BeGa<sub>16</sub>Mg<sub>7</sub>Se<sub>16</sub>Te<sub>16</sub> (space group C2, monoclinic)
functional: HSEsol
calculated energy gap including spin-orbit interaction: 2.10 eV
mass density: 4.93 g/cm^3
energy relative to the most stable decomposition products: 37 meV/atom

BiIn<sub>11</sub>S<sub>36</sub>Y<sub>12</sub> (space group Pm, monoclinic)
functional: HSE06+D3
calculated energy gap including spin-orbit interaction: 2.43 eV
mass density: 3.87 g/cm^3
energy relative to the most stable decomposition products: 135 meV/atom

K<sub>16</sub>Na<sub>16</sub>O<sub>48</sub>PbTe<sub>15</sub> (space group P3, trigonal)
functional: HSE06
calculated energy gap including spin-orbit interaction: 3.55 eV

BiCu<sub>4</sub>O<sub>32</sub>W<sub>8</sub>Y<sub>3</sub> (space group C2, monoclinic)
functional: HSE06
calculated energy gap including spin-orbit interaction: 2.14 eV
mass density: 7.45 g/cm^3
energy relative to the most stable decomposition products: 44 meV/atom

Ag16InGa15Se24S8 (space group P1)
functional: HSE06
calculated energy gap including spin-orbit interaction: 1.52 eV
mass density: 5.35 g/cm^3
energy relative to the most stable decomposition products: 4 meV/atom

Ag<sub>3</sub>AuLa<sub>20</sub>S<sub>32</sub> (space group I-4, tetragonal)
functional: r2SCANh
calculated energy gap including spin-orbit interaction: 2.04 eV
mass density: 5.40 g/cm^3
energy relative to the most stable decomposition products: 43 meV/atom

Hf7TiSn8O32 (space group Fmmm)
functional: r2SCANh
calculated energy gap including spin-orbit interaction: 3.79 eV
mass density: 7.88 g/cm^3
energy relative to the most stable decomposition products: 29 meV/atom

Ag<sub>8</sub>Ga<sub>7</sub>O<sub>16</sub>Y (space group P1, triclinic)
functional: r2SCANh
calculated energy gap including spin-orbit interaction: 1.50 eV
mass density: 6.30 g/cm^3
energy relative to the most stable decomposition products: 104 meV/atom

Be<sub>16</sub>OS<sub>7</sub>Se<sub>8</sub> (space group I-42m, tetragonal)
functional: r2SCANh
calculated energy gap including spin-orbit interaction: 3.32 eV
mass density: 3.49 g/cm^3
energy relative to the most stable decomposition products: 80 meV/atom

Br<sub>40</sub>Hg<sub>7</sub>SnTl<sub>24</sub> (space group I-4m2, tetragonal)
functional: HSEsol
calculated energy gap including spin-orbit interaction: 2.22 eV
mass density: 6.97 g/cm^3
energy relative to the most stable decomposition products: 29 meV/atom

Bi<sub>3</sub>O<sub>32</sub>V<sub>16</sub> (space group P1, triclinic)
functional: r2SCAN+U
calculated energy gap including spin-orbit interaction: 0.11 eV

Bi<sub>7</sub>GaO<sub>48</sub>V<sub>8</sub>Zn<sub>16</sub> (space group P1, triclinic)
functional: HSE06
calculated energy gap including spin-orbit interaction: 3.90 eV

GeK<sub>16</sub>Na<sub>16</sub>O<sub>48</sub>Te<sub>15</sub> (space group P3, trigonal)
functional: HSE06
calculated energy gap including spin-orbit interaction: 4.72 eV

In31PTe32S16 (space group Cm)
functional: HSEsol
calculated energy gap including spin-orbit interaction: 1.23 eV
mass density: 5.27 g/cm^3
energy relative to the most stable decomposition products: 57 meV/atom

Cu<sub>4</sub>O<sub>32</sub>Rh<sub>3</sub>S<sub>8</sub>Y (space group C2/m, monoclinic)
functional: HSE06
calculated energy gap including spin-orbit interaction: 1.80 eV
mass density: 3.52 g/cm^3
energy relative to the most stable decomposition products: 54 meV/atom

Mg16ZrSn8Ge7P32 (space group I-4)
functional: r2SCANh
calculated energy gap including spin-orbit interaction: 2.15 eV
mass density: 3.22 g/cm^3
energy relative to the most stable decomposition products: 32 meV/atom